Relaxed structures from a DFT study of a Si vacancy near the interface of SiO2 on 4H-SiC(1-100)

They can include metastable forms and reference structures, such as a clean host or a free molecule. Learned potentials proposed many of the starting structures, and made any amorphous part.

A periodic cell (C80H4O69Si111, charge -3, net moment 1 μB), relaxed in r2SCAN:
264
Lattice="12.3112 0 0 0 10.0772 0 -0.1149 0.7693 25.09" pbc="T T T"
C 4.621 7.189 0.138
Si 7.638 5.164 0.19
Si 4.543 5.274 0.171
C 7.775 7.069 0.194
C 1.504 7.181 0.227
H 3.053 10.033 0.165
Si 1.491 5.289 0.312
Si 10.761 5.141 0.35
C 10.756 7.033 0.362
C 6.088 4.572 1.041
Si 6.109 2.687 1.138
Si 3.039 2.778 1.121
C 9.165 4.537 1.117
Si 3.073 7.761 1.128
Si 6.176 7.769 1.055
Si -0.004 2.646 1.157
Si 9.197 2.692 1.225
C 0.002 4.532 1.161
C 3.049 4.672 1.169
Si 9.227 7.755 1.198
Si 12.293 7.757 1.185
C 3.058 9.629 1.186
C 9.205 9.65 1.172
C 12.246 9.635 1.183
C 6.18 9.652 1.152
Si 1.514 0.192 2.045
Si 4.604 0.199 2.028
C 1.542 2.084 2.016
C 4.564 2.099 1.995
Si 7.678 0.186 2.096
Si 10.737 0.182 2.103
C 7.645 2.083 2.058
C 10.755 2.076 2.059
C 6.161 7.113 2.836
Si 3.056 5.247 2.949
Si 6.124 5.214 2.882
Si 9.194 5.208 2.922
C -0.011 7.097 2.925
C 3.076 7.134 2.892
C 9.219 7.104 2.932
Si 12.295 5.197 2.953
Si 1.521 2.703 3.821
Si 4.581 2.706 3.807
Si 7.666 2.701 3.835
Si 10.755 2.697 3.839
C 1.525 4.591 3.829
C 4.597 4.596 3.797
C 7.656 4.589 3.794
C 10.738 4.584 3.803
Si 1.535 7.743 3.815
Si 4.616 7.746 3.788
Si 7.676 7.731 3.812
Si 10.762 7.724 3.844
C 1.513 9.632 3.806
C 4.608 9.637 3.797
C 7.68 9.62 3.837
C 10.747 9.614 3.844
Si -0.021 0.172 4.739
Si 3.055 0.177 4.707
Si 6.138 0.179 4.719
Si 9.218 0.174 4.749
C -0.017 2.069 4.692
C 3.054 2.076 4.692
C 6.124 2.076 4.686
C 9.21 2.071 4.703
Si 1.503 5.236 5.626
Si 4.596 5.225 5.595
Si 7.678 5.228 5.6
Si 10.749 5.218 5.61
C 1.537 7.123 5.554
C 4.614 7.12 5.563
C 7.676 7.117 5.565
C 10.76 7.105 5.589
Si 3.04 2.702 6.482
Si 6.138 2.699 6.473
Si 9.229 2.7 6.498
Si 12.272 2.704 6.486
C 3.057 4.592 6.487
C 6.13 4.588 6.461
C 9.212 4.58 6.472
C 12.274 4.575 6.476
Si -0.016 7.719 6.533
Si 3.058 7.73 6.487
Si 6.154 7.736 6.485
Si 9.238 7.743 6.502
C -0.024 9.621 6.488
C 3.054 9.624 6.472
C 6.141 9.626 6.479
C 9.223 9.627 6.498
C 4.594 2.071 7.322
C 1.499 2.07 7.353
C 7.675 2.071 7.353
C 10.756 2.09 7.371
Si 1.497 10.246 7.384
Si 4.593 10.249 7.359
Si 7.692 10.249 7.388
Si 10.761 10.238 7.456
Si 6.139 5.225 8.246
C 0.115 7.033 8.162
C 9.065 7.043 8.172
Si 3.045 5.23 8.289
Si 9.24 5.22 8.284
Si 12.266 5.261 8.281
C 3.091 7.117 8.266
C 6.159 7.115 8.252
Si 1.482 2.691 9.138
Si 4.595 2.696 9.085
Si 7.677 2.7 9.139
C 1.498 4.565 9.148
C 7.66 4.58 9.102
Si 1.461 7.715 9.124
Si 4.628 7.721 9.138
C 1.499 9.615 9.148
C 4.601 9.607 9.121
Si 10.757 2.688 9.198
C 4.612 4.584 9.16
C 10.744 4.594 9.226
Si 7.719 7.748 9.188
C 7.686 9.628 9.154
C 10.752 9.762 9.175
C 3.058 2.026 9.908
C 6.11 2.058 9.957
C 9.179 2.077 10.04
Si 3.045 10.203 9.998
Si 9.266 10.239 10.042
Si 6.138 10.251 9.991
C 0.009 2.096 10.125
Si 12.239 10.233 10.057
Si 7.661 5.228 10.85
Si 1.47 5.225 10.906
C 1.505 7.109 10.911
C 4.652 7.1 10.928
Si 4.646 5.208 10.975
C 7.67 7.119 10.972
Si 10.71 5.297 11.059
C 10.681 7.053 11.313
Si 3.03 2.681 11.6
Si 6.07 2.663 11.706
C 3.036 4.565 11.74
Si 9.203 2.676 11.793
C 9.116 4.532 11.781
Si 3.077 7.666 11.759
Si 12.242 7.733 11.822
Si 6.157 7.787 11.83
C 3.063 9.543 11.792
C 6.131 9.662 11.76
Si -0.006 2.752 11.922
C 6.201 4.537 11.857
C -0.025 4.633 11.946
Si 9.202 7.775 11.932
C -0.03 9.611 11.884
C 9.207 9.677 11.868
C 1.616 2.023 12.647
C 4.517 2.066 12.579
C 7.595 2.104 12.639
Si 4.58 10.253 12.634
C 10.737 2.077 12.713
Si 1.544 10.201 12.661
Si 7.645 10.32 12.673
Si 10.754 10.278 12.764
O 8.69 4.944 13.162
O 3.266 6.891 13.229
Si 2.99 5.296 13.442
O 0.195 7.142 13.375
Si 7.154 4.439 13.505
O 6.289 7.513 13.488
Si 0.136 5.533 13.599
O 8.875 7.589 13.595
H 10.666 2.467 13.737
O 7.293 2.83 13.897
O 2.14 2.468 13.963
H 4.605 9.812 14.047
Si 3.776 2.744 14.1
O 1.587 5.15 14.231
O 1.702 9.727 14.223
O 7.52 9.754 14.216
O 4.022 4.37 14.326
Si 7.558 8.123 14.352
O 10.808 9.844 14.374
O 11.403 5.165 14.806
O 6.651 5.117 14.865
O 4.212 2.059 15.486
Si 1.722 8.998 15.641
O 2.752 7.734 15.749
Si 11.15 9.422 15.882
O 7.551 7.852 15.968
O 0.204 8.541 16.006
Si 11.331 4.723 16.342
O 11.014 3.13 16.438
Si 6.094 5.157 16.362
O 5.047 6.398 16.453
O 9.914 8.687 16.607
O 2.256 10.09 16.748
O 11.454 0.627 16.825
Si 3.963 7.522 16.807
Si 4.189 2.836 16.894
O 5.474 3.787 16.974
O 2.943 3.855 17.081
O 10.111 5.469 17.094
O 4.605 9.021 17.083
O 0.432 4.947 17.161
Si 8.46 8.367 17.227
O 7.391 5.277 17.287
Si 11.672 2.057 17.449
O 0.916 2.429 17.709
Si 3.569 10.153 17.695
Si 1.522 3.931 17.819
O 4.153 1.575 17.93
Si 8.779 5.555 18.003
O 7.753 9.662 17.977
O 3.249 7.101 18.215
O 8.647 7.162 18.346
O 11.016 2.192 18.922
O 8.886 4.387 19.156
O 3.184 9.601 19.181
O 1.817 4.33 19.363
Si 3.344 8.024 19.54
Si 8.019 10.219 19.5
O 9.595 9.814 19.616
O 7.889 1.803 19.788
O 4.832 7.79 20.121
Si 8.56 3.268 20.314
O 11.714 8.18 20.332
Si 11.279 2.186 20.518
O 2.106 7.613 20.473
O 7.024 9.331 20.487
Si 10.684 9.391 20.73
Si 1.216 4.351 20.86
O 11.545 0.664 21.021
O 0.199 3.101 21.011
O 0.399 5.752 21.04
O 9.905 2.808 21.103
Si 0.626 7.359 21.062
Si 6.115 8.075 21.06
O 6.936 6.68 21.224
O 7.776 4.188 21.434
O 2.445 4.156 21.93
O 9.693 8.98 21.929
Si 7.805 5.659 22.157
O 9.249 6.436 22.317
O 5.482 8.336 22.514
O 0.627 7.909 22.565
Si 9.387 7.896 23.059
O 2.942 8.973 23.103
Si 2.752 4.514 23.488
Si 4.479 8.927 23.616
O 4.106 5.422 23.736
O 7.323 5.479 23.701
Si 1.414 8.795 23.651
O 0.771 10.307 23.671
O 4.984 10.491 23.721
O 7.657 0.896 23.85
O 10.501 0.87 23.879
O 1.466 5.43 23.888
O 8.004 8.233 23.879
H 10.698 5.504 24.024
O 10.663 8.124 24.03
O 2.868 3.261 24.549
Si 11.989 1.036 24.568
Si 6.183 1.112 24.559
Si 9.08 1.202 24.606
O 5.969 2.723 24.737
O -0.085 2.655 24.753
O 9.086 2.826 24.804

A periodic cell (C80H4O69Si111, charge -3, net moment 1 μB), relaxed in r2SCAN:
264
Lattice="12.3112 0 0 0 10.0772 0 -0.1149 0.7693 25.09" pbc="T T T"
C 4.613 7.19 0.138
Si 7.634 5.164 0.195
Si 4.538 5.275 0.175
C 7.769 7.07 0.197
C 1.498 7.182 0.231
H 3.047 10.034 0.169
Si 1.485 5.29 0.316
Si 10.756 5.141 0.356
C 10.751 7.034 0.367
C 6.082 4.573 1.044
Si 6.105 2.688 1.142
Si 3.034 2.778 1.127
C 9.16 4.537 1.122
Si 3.067 7.761 1.131
Si 6.168 7.769 1.055
Si 12.302 2.647 1.163
Si 9.192 2.693 1.23
C -0.003 4.533 1.167
C 3.043 4.673 1.175
Si 9.222 7.754 1.202
Si 12.287 7.756 1.191
C 3.053 9.63 1.19
C 9.2 9.65 1.176
C 12.241 9.635 1.188
C 6.174 9.652 1.155
Si 1.509 0.192 2.049
Si 4.599 0.2 2.033
C 1.537 2.085 2.023
C 4.559 2.099 2
Si 7.672 0.187 2.099
Si 10.731 0.181 2.108
C 7.64 2.083 2.062
C 10.75 2.076 2.066
C 6.151 7.114 2.832
Si 6.12 5.216 2.886
Si 9.188 5.21 2.928
C 3.069 7.135 2.896
C 9.213 7.105 2.936
C 12.293 7.098 2.931
Si 3.051 5.248 2.954
Si 12.289 5.198 2.959
Si 1.517 2.705 3.826
Si 4.578 2.708 3.811
Si 7.661 2.703 3.84
Si 10.748 2.7 3.845
C 1.52 4.592 3.835
C 4.592 4.598 3.802
C 7.65 4.589 3.798
C 10.734 4.585 3.808
Si 1.528 7.742 3.821
Si 4.611 7.746 3.791
Si 7.665 7.73 3.813
C 1.509 9.633 3.811
C 4.603 9.637 3.802
C 7.673 9.621 3.838
C 10.742 9.614 3.849
Si 10.753 7.722 3.857
Si 3.051 0.178 4.712
Si 6.134 0.179 4.723
Si 12.287 0.174 4.736
C -0.022 2.073 4.702
C 3.05 2.077 4.698
C 6.119 2.076 4.691
C 9.206 2.07 4.71
Si 9.209 0.17 4.75
Si 1.498 5.237 5.633
Si 4.594 5.227 5.6
Si 7.677 5.236 5.606
Si 10.741 5.223 5.617
C 1.529 7.124 5.563
C 4.606 7.121 5.566
C 7.663 7.12 5.553
C 10.75 7.107 5.599
Si 3.041 2.705 6.486
Si 6.135 2.703 6.476
Si 9.22 2.707 6.503
Si 12.273 2.709 6.494
C 3.054 4.594 6.494
C 6.128 4.59 6.467
C 9.212 4.58 6.479
C 12.269 4.581 6.491
Si -0.026 7.716 6.543
Si 3.054 7.728 6.492
Si 6.151 7.73 6.49
Si 9.215 7.715 6.546
C -0.024 9.622 6.488
C 3.05 9.625 6.479
C 6.138 9.625 6.484
C 9.215 9.622 6.498
C 4.592 2.071 7.327
C 1.498 2.072 7.359
C 7.67 2.071 7.357
C 10.754 2.085 7.389
Si 1.5 10.25 7.387
Si 4.593 10.249 7.364
Si 7.688 10.248 7.389
Si 10.755 10.24 7.404
C 0.116 7.062 8.184
C 9.082 7.066 8.188
Si 3.044 5.232 8.296
Si 6.139 5.232 8.252
Si 9.224 5.284 8.282
Si 12.256 5.282 8.296
C 3.087 7.119 8.274
C 6.132 7.117 8.26
Si 1.485 2.698 9.139
Si 4.596 2.698 9.089
Si 7.674 2.705 9.136
C 7.661 4.577 9.108
Si 1.473 7.713 9.128
Si 4.623 7.719 9.14
Si 7.733 7.716 9.149
C 4.598 9.608 9.127
Si 10.755 2.723 9.201
C 1.493 4.57 9.155
C 4.61 4.584 9.167
C 10.734 4.607 9.229
C 1.509 9.618 9.157
C 7.68 9.618 9.155
C 10.764 9.813 9.183
C 3.057 2.03 9.915
C 6.111 2.055 9.961
C 9.191 2.064 10.036
Si 3.056 10.207 10.006
Si 6.136 10.246 9.993
C 0 2.095 10.125
Si -0.017 10.244 10.091
Si 9.217 10.23 10.066
Si 7.661 5.229 10.848
Si 1.474 5.228 10.913
C 1.512 7.111 10.92
C 4.651 7.1 10.934
Si 4.648 5.209 10.979
C 7.67 7.117 10.968
Si 10.711 5.304 11.054
C 10.691 7.066 11.32
Si 3.033 2.684 11.607
Si 6.071 2.663 11.708
C 3.038 4.566 11.748
Si 9.207 2.674 11.797
C 9.119 4.532 11.78
Si 3.084 7.664 11.768
Si 12.253 7.729 11.833
Si 6.163 7.782 11.827
C 3.067 9.544 11.801
C 6.133 9.66 11.764
Si -0.007 2.755 11.934
C 6.203 4.535 11.862
Si 9.195 7.766 11.931
C -0.021 9.612 11.893
C 9.204 9.673 11.874
C -0.026 4.636 11.951
C 4.52 2.066 12.585
C 7.597 2.103 12.642
Si 4.586 10.252 12.641
C 1.618 2.025 12.655
C 10.737 2.074 12.72
Si 1.554 10.203 12.675
Si 7.64 10.318 12.68
Si 10.755 10.276 12.771
O 8.695 4.933 13.163
O 3.268 6.891 13.24
O 0.205 7.143 13.386
Si 7.155 4.437 13.505
Si 2.993 5.296 13.45
O 6.289 7.513 13.49
Si 0.14 5.532 13.608
O 8.875 7.584 13.596
H 10.662 2.463 13.745
O 7.295 2.828 13.9
O 2.143 2.47 13.969
Si 3.78 2.744 14.106
H 4.611 9.813 14.054
O 1.59 5.146 14.239
O 1.701 9.728 14.234
O 7.525 9.75 14.221
O 4.026 4.369 14.333
Si 7.558 8.118 14.354
O 10.809 9.832 14.373
O 11.405 5.168 14.815
O 6.653 5.116 14.866
O 4.215 2.057 15.492
Si 1.724 8.996 15.652
O 2.754 7.733 15.756
Si 11.149 9.42 15.887
O 7.552 7.85 15.971
O 0.204 8.542 16.015
O 11.012 3.136 16.446
Si 11.335 4.727 16.351
Si 6.098 5.156 16.364
O 5.052 6.397 16.458
O 9.913 8.687 16.612
O 11.45 0.632 16.818
Si 3.966 7.52 16.813
O 2.258 10.09 16.757
Si 4.193 2.834 16.899
O 5.478 3.786 16.976
O 2.947 3.853 17.088
O 10.12 5.477 17.106
O 4.608 9.02 17.087
O 0.438 4.948 17.165
Si 8.458 8.367 17.231
O 7.399 5.274 17.282
Si 11.672 2.059 17.451
O 0.917 2.428 17.706
Si 3.573 10.151 17.702
Si 1.525 3.929 17.823
O 4.158 1.573 17.935
Si 8.782 5.555 18.008
O 7.752 9.662 17.979
O 3.249 7.099 18.219
O 8.643 7.162 18.351
O 11.019 2.188 18.926
O 8.885 4.386 19.16
O 3.188 9.6 19.188
O 1.818 4.324 19.368
Si 3.344 8.022 19.546
Si 8.017 10.218 19.504
O 9.593 9.814 19.619
O 7.887 1.803 19.79
O 4.833 7.785 20.124
Si 8.559 3.267 20.318
O 11.713 8.179 20.332
Si 11.278 2.183 20.523
O 2.104 7.613 20.476
O 7.022 9.33 20.489
Si 10.682 9.389 20.734
Si 1.215 4.349 20.865
O 11.543 0.661 21.025
O 0.197 3.1 21.015
O 0.398 5.751 21.041
O 9.903 2.807 21.104
Si 0.624 7.359 21.065
Si 6.113 8.075 21.065
O 6.935 6.68 21.23
O 7.774 4.187 21.437
O 2.442 4.154 21.936
O 9.691 8.977 21.931
Si 7.804 5.658 22.163
O 9.248 6.434 22.321
O 5.477 8.338 22.516
O 0.623 7.91 22.567
Si 9.385 7.894 23.063
O 2.936 8.975 23.104
Si 2.747 4.513 23.494
Si 4.473 8.928 23.619
O 4.101 5.421 23.74
O 7.321 5.478 23.706
Si 1.409 8.795 23.654
O 0.765 10.306 23.675
O 4.978 10.492 23.724
O 7.652 0.897 23.855
O 10.496 0.87 23.883
O 1.462 5.43 23.893
O 8.001 8.232 23.881
H 10.695 5.504 24.03
O 10.66 8.124 24.034
Si 11.983 1.036 24.574
Si 6.177 1.113 24.563
Si 9.074 1.203 24.611
O 2.862 3.26 24.555
O 5.963 2.724 24.74
O -0.09 2.655 24.759
O 9.082 2.826 24.809

A periodic cell (C80H4O69Si111, charge -2), relaxed in r2SCAN:
264
Lattice="12.3112 0 0 0 10.0772 0 -0.1149 0.7693 25.09" pbc="T T T"
C 4.619 7.188 0.138
Si 7.637 5.163 0.186
Si 4.543 5.273 0.167
C 7.773 7.068 0.193
C 1.503 7.18 0.226
H 3.055 10.03 0.164
Si 10.761 5.139 0.345
Si 1.491 5.288 0.308
C 10.755 7.032 0.36
C 6.087 4.571 1.041
Si 6.175 7.767 1.05
Si 6.11 2.686 1.135
Si 3.04 2.777 1.117
C 9.165 4.536 1.117
Si 3.073 7.759 1.123
Si -0.004 2.646 1.154
Si 9.197 2.691 1.222
C 0.002 4.532 1.161
C 3.048 4.672 1.17
Si 9.226 7.754 1.193
Si 12.293 7.756 1.179
C 3.058 9.628 1.186
C 9.205 9.649 1.17
C 12.247 9.634 1.182
C 6.181 9.65 1.152
Si 1.514 0.191 2.038
Si 4.606 0.198 2.024
C 1.542 2.084 2.017
C 4.564 2.097 1.996
Si 7.678 0.184 2.092
Si 10.736 0.181 2.097
C 7.646 2.081 2.059
C 10.755 2.076 2.06
C 6.159 7.111 2.835
Si 3.057 5.246 2.944
Si 6.123 5.212 2.876
Si 9.192 5.206 2.916
Si 12.294 5.196 2.947
C -0.013 7.097 2.926
C 3.074 7.134 2.895
C 9.218 7.103 2.932
Si 1.523 2.703 3.815
Si 4.583 2.705 3.802
Si 7.666 2.699 3.831
Si 10.753 2.697 3.834
C 1.524 4.591 3.829
C 4.597 4.595 3.798
C 7.655 4.586 3.792
C 10.738 4.584 3.802
Si 1.532 7.743 3.808
Si 4.617 7.746 3.783
Si 7.675 7.728 3.808
Si 10.758 7.723 3.837
C 1.514 9.632 3.805
C 4.609 9.636 3.798
C 7.681 9.617 3.838
C 10.748 9.613 3.843
Si -0.019 0.178 4.723
Si 3.058 0.178 4.701
Si 6.139 0.177 4.715
Si 9.218 0.169 4.744
C -0.017 2.074 4.695
C 3.055 2.076 4.692
C 6.124 2.073 4.687
C 9.212 2.067 4.706
Si 1.506 5.229 5.617
Si 4.598 5.223 5.589
Si 7.675 5.223 5.593
Si 10.743 5.217 5.601
C 1.534 7.121 5.561
C 4.612 7.119 5.563
C 7.674 7.112 5.563
C 10.755 7.105 5.589
Si 3.046 2.702 6.477
Si 6.139 2.696 6.468
Si 9.224 2.697 6.494
Si 12.277 2.702 6.483
C 3.057 4.593 6.487
C 6.13 4.584 6.462
C 9.213 4.573 6.469
C 12.272 4.582 6.482
Si -0.021 7.737 6.495
Si 3.062 7.734 6.479
Si 6.154 7.732 6.482
Si 9.23 7.729 6.518
C -0.017 9.627 6.48
C 3.056 9.626 6.472
C 6.145 9.623 6.481
C 9.227 9.62 6.502
C 4.596 2.07 7.324
C 1.502 2.075 7.354
C 7.675 2.066 7.354
C 10.76 2.085 7.381
Si 4.599 10.249 7.358
Si 7.694 10.245 7.386
Si 10.769 10.238 7.424
Si 1.508 10.254 7.378
Si 6.135 5.219 8.243
C 9.075 7.043 8.184
C 0.121 7.061 8.157
Si 3.047 5.226 8.284
Si 9.216 5.236 8.271
Si 12.249 5.248 8.278
C 3.078 7.118 8.262
C 6.146 7.107 8.251
Si 1.487 2.698 9.133
Si 4.599 2.697 9.084
Si 7.675 2.693 9.134
C 1.49 4.581 9.144
C 7.655 4.568 9.106
Si 1.48 7.743 9.143
Si 4.626 7.724 9.144
C 4.604 9.608 9.123
Si 10.76 2.702 9.196
C 4.608 4.585 9.162
C 10.732 4.605 9.22
Si 7.727 7.732 9.18
C 1.512 9.63 9.152
C 7.693 9.618 9.155
C 10.786 9.778 9.181
C 3.059 2.037 9.911
C 6.112 2.055 9.959
C 9.194 2.063 10.034
Si 3.06 10.215 10.005
Si 6.141 10.248 9.994
C 0.005 2.112 10.123
Si 9.251 10.224 10.059
Si -0.031 10.251 10.082
Si 7.65 5.224 10.848
Si 1.466 5.233 10.91
C 1.498 7.12 10.916
C 4.646 7.102 10.931
Si 4.642 5.21 10.977
Si 10.698 5.294 11.048
C 7.664 7.116 10.97
C 10.674 7.069 11.295
Si 3.03 2.689 11.606
Si 6.067 2.663 11.709
C 3.028 4.573 11.74
Si 9.204 2.671 11.795
C 9.111 4.532 11.775
Si 3.08 7.676 11.766
Si 12.246 7.748 11.826
Si 6.154 7.787 11.835
C 3.065 9.552 11.796
C 6.131 9.662 11.763
Si -0.011 2.759 11.933
C 6.196 4.536 11.859
C -0.039 4.646 11.943
Si 9.179 7.777 11.941
C -0.024 9.623 11.889
C 9.207 9.675 11.871
C 4.515 2.072 12.583
C 7.594 2.104 12.639
Si 4.584 10.259 12.642
C 1.614 2.033 12.654
C 10.735 2.079 12.718
Si 1.553 10.21 12.678
Si 7.64 10.32 12.68
Si 10.754 10.281 12.778
O 8.69 4.935 13.154
O 3.256 6.9 13.23
Si 2.985 5.305 13.447
O 0.149 7.144 13.37
Si 7.15 4.439 13.511
O 6.29 7.512 13.489
Si 0.12 5.533 13.61
O 8.873 7.579 13.593
H 10.661 2.47 13.743
O 7.294 2.829 13.895
O 2.138 2.482 13.964
Si 3.776 2.752 14.11
H 4.609 9.816 14.053
O 1.578 5.165 14.226
O 1.705 9.724 14.228
O 7.528 9.748 14.216
O 4.019 4.38 14.322
Si 7.558 8.118 14.362
O 10.81 9.832 14.372
O 11.392 5.158 14.809
O 6.649 5.119 14.865
O 4.216 2.064 15.488
O 2.758 7.735 15.75
Si 1.728 8.998 15.655
Si 11.152 9.418 15.89
O 7.554 7.848 15.972
O 0.207 8.539 16.003
O 11.01 3.13 16.442
Si 11.33 4.72 16.352
Si 6.098 5.159 16.37
O 5.052 6.4 16.452
O 9.913 8.681 16.603
O 11.455 0.63 16.816
Si 3.967 7.523 16.815
O 2.26 10.094 16.753
Si 4.193 2.836 16.903
O 5.479 3.787 16.973
O 2.946 3.855 17.079
O 10.117 5.476 17.101
O 4.608 9.022 17.085
O 0.438 4.947 17.151
Si 8.462 8.366 17.236
O 7.402 5.276 17.28
Si 11.673 2.056 17.452
O 0.918 2.429 17.701
Si 3.574 10.152 17.705
Si 1.524 3.93 17.819
O 4.159 1.574 17.933
Si 8.784 5.553 18.012
O 7.754 9.662 17.975
O 3.249 7.1 18.217
O 8.647 7.161 18.352
O 11.02 2.184 18.924
O 8.887 4.384 19.159
O 3.186 9.599 19.186
O 1.816 4.327 19.361
Si 3.343 8.021 19.546
Si 8.019 10.218 19.502
O 9.595 9.81 19.613
O 7.89 1.801 19.788
O 4.831 7.785 20.126
Si 8.562 3.263 20.317
O 11.71 8.175 20.332
Si 11.28 2.18 20.522
O 2.103 7.61 20.475
O 7.023 9.328 20.485
Si 10.682 9.387 20.729
Si 1.215 4.347 20.859
O 11.544 0.658 21.024
O 0.202 3.095 21.012
O 0.397 5.746 21.041
O 9.906 2.804 21.104
Si 0.622 7.354 21.062
Si 6.116 8.073 21.06
O 6.939 6.678 21.224
O 7.777 4.184 21.437
O 2.447 4.152 21.929
O 9.69 8.979 21.928
Si 7.805 5.655 22.156
O 9.249 6.432 22.324
O 5.487 8.334 22.517
O 0.623 7.904 22.566
Si 9.385 7.894 23.057
O 2.942 8.969 23.102
Si 2.753 4.509 23.483
Si 1.414 8.791 23.645
Si 4.479 8.925 23.611
O 4.105 5.418 23.737
O 7.32 5.476 23.702
O 0.773 10.305 23.671
O 4.98 10.49 23.724
O 7.656 0.894 23.85
O 10.502 0.868 23.879
O 1.467 5.425 23.889
O 8.004 8.235 23.882
H 10.701 5.498 24.022
O 10.661 8.124 24.03
Si 11.99 1.035 24.563
Si 6.182 1.111 24.555
Si 9.079 1.201 24.6
O 2.869 3.259 24.55
O 5.969 2.722 24.738
O -0.084 2.654 24.754
O 9.087 2.824 24.804
